SiO2 on the polar faces of 4H-SiC, added F atom (bonded to 1 C at 1.33 Å; 1.7 Å into the amorphous SiO2 from the interface at the Si face (0001) of 4H-SiC) at a C dangling bond (backed by three Si, a C adatom over a second-layer C) with added F (charge 0; 1.1 Å into the amorphous SiO2 from the interface at the Si face (0001) of 4H-SiC) in a stack; HSE06 ΔSCF (remark: atoms' shifts narrowly missed their lab check; one small model of the interface); F 1s BE (vs. 4H-SiC VBM, calibrated to one measured line): 684.05 eV
corundum (aluminium oxide), interstitial C atom, net charge 0 e; DFT-r2SCAN; atoms-in-molecules (AIM) charge of one oxygen atom 1.3 Å from the defect's center: -1.37 e; atoms-in-molecules (AIM) charge of one aluminum atom 1.9 Å from the defect's center: 2.47 e; atoms-in-molecules (AIM) charge of one aluminum atom 2.0 Å from the defect's center: 2.47 e; average partial charge from Bader analysis of 2 aluminum atoms 2.3 Å away from the defect center: 2.51 e; atoms-in-molecules (AIM) charge of one oxygen atom 2.4 Å from the defect's center: -1.64 e; average partial charge from Bader analysis of 2 oxygen atoms 2.5 Å away from the defect center: -1.65 e
amorphous In-Ga mixed oxide with a molar In-to-Ga ratio of 2:1, Ga atom (bonded to 6 O; 3.44 Å from the defect) at an O vacancy (charge +2; the missing O was bonded to 2 In and 2 Ga; nearest metals Ga at 2.2 Å, In at 2.6 Å, In at 2.7 Å, Ga at 2.7 Å and Ga at 3.4 Å); LAK on r2SCAN geometries (remark: such values missed their lab check; a learned potential made the glass); C_Q(⁷¹Ga): 18.8 MHz
tetragonal TaMoN (P4/nmm, No. 129); LAK (remark: not checked against measurements; the lattice has imaginary phonons at 295 K in one or more functionals); (ρ₀λ)_a, constant mean free path: 9.43 ×10⁻¹⁶ Ω m²; ρ₀λ product along c (constant mean free path approximation): 88.4 ×10⁻¹⁶ Ω m²; directionally averaged resistivity–mean free path product, constant-λ approximation: 13.4 ×10⁻¹⁶ Ω m²